Within r2SCAN+rVV10, the band of the bend of OH bonded to Si (the higher in wavenumber of 2 such; one mode per cell) at the reacting site after the step O-H* + SiPh(OMe)3 → O-SiPh(OMe)2* + MeOH on α-cristobalite SiO2(101) with 4.9 single silanols per nm² (1.6 nm² cell) (remark: not checked against measurements; the product may have lower forms) is found to have an infrared intensity (per cell, field normal to the surface) of 6.5 km/mol.
Hf diffusing by the vacancy mechanism in Ru (ruthenium) (space group No. 194) (on Ru's site, paired with a vacancy of Ru) was studied in DFT (r2SCAN), where its Bader charge of Hf (in the lowest state) equals 1.63 e, its magnetic moment of Hf (in the lowest state) equals 0.0 μB, its relaxation volume (in the lowest state) equals 1.8 Å³ and its shortest Hf-Ru distance (in the lowest state) equals 2.64 Å.
Within PBEsol on r2SCAN+rVV10 geometries, the Al-on-Hf substitutional defect at a head-to-tail 90° domain wall parallel to (011) in polar o-phase (Pca21) HfO2 (a twin that exchanges b and c, by the operation (a,c,b), charge -1, defect at (0, 0, 0) of the non-polar parent's cell, one defect per 74 Å² of wall) (remark: not checked against measurements; the periodic cell distorts the wall's potential step; the wall slides freely from some places; uncorrected for its images' field, which can attract the wall) is found to have a binding energy to the wall (positive if they attract) of 0.274 eV.
Within DFT (r2SCAN), a Zn atom (bonded to 4 O; 3.73 Å from the defect) at an O vacancy holding one H (charge +1; as H on metal; the missing O was bonded to 2 In and 1 Ga; nearest metals Ga at 1.9 Å, In at 2.1 Å, In at 2.5 Å, Ga at 3.3 Å and In at 3.7 Å) in a-InGaZnO4 (low density, 4.75 g/cc) (remark: not checked against measurements; a learned potential made the glass; without the cell's charged background, about 0.2 eV higher per unit of positive charge; with the core hole its sign may differ) is found to have an initial-state Zn 1s binding-energy shift (relative to its element's mean in the defect-free film) of -0.04 eV and an initial-state Zn 1s binding-energy shift (relative to the same atom without the defect) of 0.16 eV.
Within optB88-vdW//r2SCAN+rVV10, the reaction C6H9* + H2O → hexyne + OH* at a full inhibitor layer of 3-hexyne (bound by hexyne → C6H9* + ½ H2; 3.3 per nm²) on clean Mo(110) surface (1.54 nm² cell) (remark: r2SCAN+rVV10 missed its lab check on layers' densities and losses) is found to have an activation barrier (from the adsorbed state) of 0.44 eV, a transition-state energy (relative to the separated reactants) of 0.03 eV, a reaction energy (from the separated reactants to the adsorbed products) of -1.05 eV, a reaction energy (from the separated reactants to the separated products) of 0.85 eV and a desorption energy of the gaseous product of 1.90 eV.
Within r2SCAN+rVV10, the etch step (*Si)GeHCl2 + HF(g) → *SiH + GeHCl2F(g) (HF breaking the last Ge-Si back bond) on Si(111) with a monolayer of H (one on each outermost Si atom) (1.15 nm² cell) is found to have a zero-point correction to the activation barrier (from the adsorbed state) of -0.13 eV, a zero-point correction to the transition-state energy (relative to the separated reactants) of -0.08 eV, a zero-point correction to the adsorption energy before reaction of 0.05 eV and a zero-point correction to the reaction energy (from the separated reactants to the separated products) of 0.00 eV.
the reaction SiCl2* → SiCl* + Cl* on Si-terminated C54-TiSi2(111) was studied in rev-vdW-DF2 (remark: not checked against measurements), where its reaction energy (each species adsorbed separately) equals 0.12 eV.
the Σ11(332)[1-10] symmetric tilt GB in fcc Ag was studied in DFT (r2SCAN), where its shortest Ag-Ag distance equals 2.71 Å.
Within DFT (PBEsol), epitaxial Mo lattice-matched in-plane to TiN(111), with a full layer of O at the positions of the next N atoms (remark: the same calculation in r2SCAN+rVV10 missed its lab check on wetting; an idealized termination) is found to have an energy per atom to add monolayer 1 from the unstrained bulk metal (negative if it wets) of 2.33 eV, an energy per atom to add monolayer 2 from the unstrained bulk metal of -0.23 eV, an energy per atom to add monolayer 3 from the unstrained bulk metal of 0.72 eV, a change in surface energy from the first monolayer, against the bulk metal of 4.83 J/m² and a binding energy per atom of the first monolayer against free atoms (positive if bound) of 4.79 eV.
Within ωB97X-D3(BJ), gaseous Mn(OAc)⁻ (sextet, anion of: (acetato)manganese) is found to have a Hirshfeld charge on the Mn atom of -0.38 e, a Hirshfeld charge on the acetato ligand of -0.62 e, a Hirshfeld spin population on the Mn atom of 4.93 and a Hirshfeld spin population on the acetato ligand of 0.07.
Within PBEsol ΔSCF on r2SCAN+rVV10 geometries, a Cl atom (in Cl3Ti; bonded to Ti; Cl-Ti 2.17 Å) of reacted TiCl4 (split into Cl3Ti (on Al and O) and Cl (on Al)) on pristine surface of amorphous Al2O3 (coverage 0.90 per nm²) (remark: its lab check passed, but had no case like this; one small patch, and a learned potential made the glass; other products may be lower) is found to have a core-level Cl 2p3/2 binding energy (from the vacuum level of the adsorbate-free surface, calibrated to one measured line) of 205.25 eV.
Within r2SCAN+rVV10//rev-vdW-DF2, surface-bound Ir(CH3C(O)CC(CH3)O) on iridium (111) (remark: the same calculation in rev-vdW-DF2 missed its lab check) is found to have a formation energy (against Ir(s), CH4(g), H2O(g) and H2(g)) of 6.27 eV.
Within rev-vdW-DF2//r2SCAN+rVV10, RuO4 adsorbed on a full inhibitor layer of trichloro(propyl)silane (bound by Si(nPr)Cl3 → SiC3H7Cl2* + Cl*; 2.0 per nm²), less one molecule per cell, on clean Cu(111) surface (1.48 nm² cell) (remark: not checked against measurements) is found to have a molecular adsorption energy (negative if bound) of -2.57 eV.
Within PBE0-D3(BJ)//ωB97X-D3(BJ), the reaction Pd(PF3)(g) + e⁻ → Pd⁺(g) + PF3(g) + 2e⁻ (remark: not checked against measurements) is found to have a thermochemical threshold energy at 0 K of 10.32 eV.
Within hybrid DFT (HSE06), the (V_{O} + C_{O}) complex in m-hafnia (in its lowest form at each charge) (remark: not checked against measurements) is found to have a transition level above valence band (0/-1) of 4.54 eV, a pressure coefficient of the transition level's height above the valence band (0/-1) of 2 meV/GPa and a pressure coefficient of the transition level's depth below the conduction band (0/-1) of -2 meV/GPa.
Within r2SCAN+rVV10, polar orthorhombic (Pca21) Hf0.5Zr0.5O2 with Sc on 12.5% of the cation sites and Ta on 12.5% of the cation sites (stress-free, one quasi-random Hf12Zr12Sc4Ta4O64 cell) (remark: not checked against measurements) is found to have a mean optical permittivity of 4.98.
Within LAK on r2SCAN geometries, an O atom (bonded to 2 In, 1 Ga and 1 Zn at 1.96 to 2.19 Å) in amorphous In-Ga-Zn-O (In:Ga:Zn = 2:1:1) (defect-free, quenched sample 2) (remark: such values missed their lab check; a learned potential made the glass) is found to have a quadrupole coupling C_Q of ¹⁷O of -1.93 MHz.
Within DFT (PBEsol), SrTiO3 crystallized in a perovskite lattice ((001) film at +0.5% biaxial strain, space group Ima2) (remark: not checked against measurements; its symmetry isn't settled) is found to have a lowest zone-center optical phonon (20-atom cell, no LO-TO splitting) of 23 cm-1 and a highest zone-center optical phonon (20-atom cell, no LO-TO splitting) of 818 cm-1.
Within DD-PBE0 on r2SCAN geometries, an added ruthenium atom in amorphous silicon oxycarbide with 9% C and no H (Fermi level at mid-gap) (remark: not checked against measurements; the glass is a bond-switching model) is found to have a most stable charge state of 0.00 e.
Pd2Be (space group No. 139) was studied in PBEsol + Boltzmann transport (remark: the same calculation in r2SCAN missed its lab check), where its phonon-limited resistivity at 673 K (along a) equals 7.16 μΩ cm, its phonon-limited resistivity at 673 K (along c) equals 12.4 μΩ cm and its phonon-limited resistivity at 673 K (averaged over directions) equals 8.34 μΩ cm.
the gas-phase reaction SiH2(NHtBu)2 → Si(NHtBu)2 + H2 was studied in PBE0-D3(BJ), where its reaction enthalpy at 298 K equals 133.2 kJ/mol and its reaction entropy at 298 K and 1 bar equals 116 J/(mol K).
Within CCSD(T)//ωB97X-D3(BJ), the gas-phase dissociative electron attachment e⁻ + IrO2Br2 → IrOBr2 + O⁻ (remark: not checked against measurements; some of this molecule's thresholds have a large triples correction) is found to have a thermochemical threshold energy at 0 K of 1.90 eV.
Within B3LYP-D4/C-PCM with no outer waters, [SnCl2(OH)2(H2O)2](aq) (octahedral, singlet) is found to have a O-H bond length of the most positive H of 0.974 Å, a zero-point energy of 202.7 kJ/mol and a coordination number of Sn of 6.
Within DD-RSH-CAM, a P_{Si} center in β-silicon nitride (space group No. 176) (remark: this method missed its lab check) is found to have a highest stable charge of 1 e and a lowest stable charge of -3 e.
a pair of neutral Ar and Ag atoms in vacuum (lowest electronic state found, positive if the Ag end is positive) was studied in scalar-relativistic r2SCAN, where its dipole moment (0.6 Å apart) equals -1.97 D, its dipole moment (0.7 Å apart) equals -0.93 D, its dipole moment (0.8 Å apart) equals -0.09 D, its dipole moment (0.9 Å apart) equals -0.14 D, its dipole moment (1 Å apart) equals -0.32 D and its dipole moment (1.1 Å apart) equals -0.63 D.
the aqueous cleavage of the In-O bond of In(OH)2(H2O)-OSn(OH)3 (a cluster model of an oxide of In, Ga, Zn or Sn, such as IGZO or ITO) by HCl (3 further explicit waters, etchant at 1 mol/L, its parts already together, a path on which the metal first binds the new group) was studied in ωB97M-V/SMD//B3LYP-D4 (remark: this method missed its lab check; the metal has fewer neighbors than in many solids, so may react far more easily than its film; the metal may hold too few waters; ωB97M-V's barriers on metals are below measured ones; forms with a further bridge, which can be much lower, were left out), where its gas-phase electronic part of the Gibbs energy barrier at 25 °C equals 12.0 kJ/mol, its continuum solvation part of the Gibbs energy barrier at 25 °C equals 20.5 kJ/mol, its zero-point part of the Gibbs energy barrier at 25 °C equals 5.9 kJ/mol, its thermal enthalpy part of the Gibbs energy barrier at 25 °C equals -7.1 kJ/mol and its entropic (-TΔS) part of the Gibbs energy barrier at 25 °C equals 15.1 kJ/mol.
Within DFT (r2SCAN), the substitutional-interstitial Ru-H pair (Ru on the Al site) in Al (aluminum) (space group No. 225) (108-site supercell, 3.33 Å apart, sharing 2 host neighbours, H beside 4 Al) (remark: not checked against measurements) is found to have a binding energy (positive if they attract) of 0.084 eV.
tetragonal (P42/nmc) HfO2 with Ti on 12.5% of the cation sites (stress-free, one quasi-random Hf28Ti4O64 cell) was studied in r2SCAN+rVV10 (remark: the tetragonal cell is distorted, and is tetragonal only on average; the atoms moved further after the cell was relaxed, which leaves some stress), where its density equals 9.792 g/cm³.
the vapor-phase conversion of TiCl4 to Ti((CH3)3CNH)Cl3 by protonolysis with (CH3)3CNH2 (byproduct HCl) was studied in transition-state theory with Eckart tunneling on r2SCAN-D4//ωB97X-D3(BJ) (remark: the same calculation in ωB97M-V missed its lab check on rates), where its log10 of the rate constant in cm³ molecule⁻¹ s⁻¹ (100 °C, high-pressure limit) equals -21.0, its log10 of the rate constant in cm³ molecule⁻¹ s⁻¹ (200 °C, high-pressure limit) equals -19.7, its log10 of the rate constant in cm³ molecule⁻¹ s⁻¹ (300 °C, high-pressure limit) equals -18.8 and its log10 of the rate constant in cm³ molecule⁻¹ s⁻¹ (400 °C, high-pressure limit) equals -18.2.
Within DFT (LDA), wurtzite AlN with 8.33% Zn and 8.33% Si on the cation sublattice ((0001) film at -3% biaxial strain, one quasi-random Al40Zn4Si4N48 cell, uniform polarization reversal through the layered hexagonal structure) (remark: not checked against measurements) is found to have a switching barrier of 672.0 meV per formula unit, an energy of the reversed state relative to the start, with the dopants left in place of 0.7 meV per formula unit and a spontaneous polarization (half the charge switched along c) of 153.2 μC/cm².
An O atom (bonded to 1 In, 1 Ga and 1 Zn; 2.86 Å from the defect) at an O vacancy holding two H (charge +2; as one H on metal and a hydroxyl; the missing O was bonded to 2 In, 1 Ga and 1 Zn; nearest metals Ga at 1.8 Å, In at 2.2 Å, Zn at 2.5 Å, In at 2.5 Å and In at 3.6 Å) in amorphous In-Ga-Zn-O (In:Ga:Zn = 2:3:1) was studied in DFT (r2SCAN) (remark: such values missed their lab check; a learned potential made the glass), where its quadrupole coupling C_Q of ¹⁷O equals 5.16 MHz and its field-gradient asymmetry η equals 0.64.
t-phase ZrO2 (P42/nmc) with 3.12% Mg (cation-site basis) and 1.56% compensating O vacancies (O-site basis) (clamped to the polar phase's (111) plane at +1% biaxial strain, in its own lowest orientation, one quasi-random Zr31MgO63 cell) was studied in DFT (r2SCAN) (remark: not checked against measurements), where its mean optical permittivity equals 4.97.